First-principles data

Ga$_{4}$Al$_{4}$As$_{6}$BiSb (space group Pm) by PBEsol → energy of mixing from Ga2Al2As3Sb and Ga2Al2As3Bi in the R3m structure 0.911 meV/atom
ordered Ta$_{0.5}$Nb$_{0.5}$Sn$_{2}$ (space group I422) by LDA → calculated band gap 0.00 eV
Li$_{2}$MnBr$_{2}$Cl$_{2}$ (space group Pmm2) by r2SCAN → energy of formation -1.75 eV/atom
CN (space group Pnnm), substitutional gallium impurity at the carbon site, 1 out of 32 by r2SCAN+D3(BJ)-ATM → substitution energy 4.24 eV
Pt2Cu (space group Cmcm), (001) surface, 7.7 Å film by r2SCAN → work function 5.32 eV
Sc2BiTe (space group R-3m), (11-20) surface, 6.2 Å film by BEEF-vdW → work function 3.90 eV
IrNiRu$_{2}$Cu$_{2}$ (space group C2/m) by HSE06 → volume 12.6 Å³/atom
ordered In$_{0.75}$Al$_{0.25}$P (space group R$\bar{3}$m), (11$\bar{2}$0) facet, 3.8 Å thick film by PET-OMAD-S (machine-learned potential) → surface energy 0.61 J/m2
Ru$_{6}$GeSi$_{5}$ (space group Pmmm), substitutional silver impurity at the ruthenium site (14-fold site), 1 out of 12 by PBEsol → density of states within about 0.4 eV of the Fermi level 0.345 states/eV per atom
KNaPb$_{2}$Br$_{6}$ (space group R3), neutral vacancy on the lead sublattice (site 2 of 2), 30-atom host supercell, chemical potentials taken from the elemental phases by r2SCAN → defect formation energy 4.09 eV
orthorhombic perovskite NaOsO$_{3}$, (100) facet, 8.0 Å thick film by r2SCAN → mean distance to the nearest neighbour 1.969 Å, distance between the film's outermost nuclei 7.468 Å, shortest distance between two atoms 1.772 Å
Ta$_{2}$Pt$_{4}$Ni$_{3}$ (space group C2/m) by PET-OMat-S (machine-learned potential) (remark: without LO-TO splitting) → top optical phonon 207 cm-1
Fe2Co2Ge (space group R-3m) by MACE-MPA-0 (machine-learned potential) → volume 11.8 Å³/atom
monoclinic Bi4STeSe4 (space group Cm) by r2SCANh (remark: doubtful: it includes the strain energy of another functional's geometry) → energy of mixing from Bi4STe5 and Bi4SSe5 in the Cm structure -3.202 meV/atom
HfZrTi$_{2}$S$_{8}$ (space group C2/m) by rVV10 → energy of formation -1.55 eV/atom
Mg$_{3}$Zr (space group P6$_{3}$/mmc), neutral vacancy on the zirconium sublattice, supercell size: 24 atoms, chemical potential limit: Zr-rich by AM05 (remark: doubtful: it includes the strain energy of another functional's geometry) → defect formation energy 1.00 eV
SrMg$_{3}$Cu (space group P2$_{1}$/m), (001) facet, 13.7 Å thick film by PBEsol → density of states within about 0.2 eV of the Fermi level 0.684 states/eV per atom
In$_{6}$P$_{3}$AsSb$_{2}$ (space group Pm), neutral antisite arsenic on the indium sublattice (site 4 of 6), simulation box of 24 atoms by HSE06 (remark: doubtful) → net spin moment of the cell 0.250 μB, largest spin moment on one atom 0.039 μB
PbRu$_{2}$O$_{6}$ (space group P$\bar{3}$1m), neutral antisite lead on the ruthenium sublattice, simulation box of 27 atoms by PBEsol → calculated gap between filled and empty levels 0.000 eV
VW2Si6 (space group I4/mmm) by PET-MAD-S 1.6 (machine-learned potential) → shear modulus (Hill average) 182.4 GPa, Young's modulus (Hill average) 420.5 GPa, elastic constant C11 372.7 GPa, elastic constant C12 134.7 GPa, elastic constant C13 78.58 GPa, elastic constant C33 490.8 GPa
CeIrSb (space group Pnma), neutral vacancy on the cerium sublattice, 24-atom host supercell, chemical potentials taken from the elemental phases by HSE06 (remark: doubtful: it includes the strain energy of another functional's geometry) → defect formation energy 4.27 eV
CeNiAl$_{4}$ (space group Cmcm) by r2SCAN → energy of formation -0.55 eV/atom
Ba$_{2}$NiOsO$_{6}$ (space group Fm$\bar{3}$m), substitutional sulfur impurity at the oxygen site, 1 out of 24 by LDA → density of states within about 0.4 eV of the Fermi level 0.697 states/eV per atom, spin polarisation near the Fermi level 0.38 %, net spin moment of the cell 11.72 μB, largest spin moment on one atom 1.436 μB
Au$_{4}$Ga$_{3}$Sn$_{3}$ (space group P3m1), neutral vacancy on the gold sublattice (site 1 of 4), simulation box of 40 atoms by r2SCAN → mean outward shift of the defect site's first shell of neighbours -0.158 Å, largest shift of a host atom 0.393 Å